First-principles data

With DFT (r2SCAN), we obtain for the (001) face of pentamagnesium digallide [C2/c, monoclinic] (t_film = 9.1 Å) a density of states N(E) averaged over approximately E_F ± 0.2 eV of 0.329 states/eV per atom.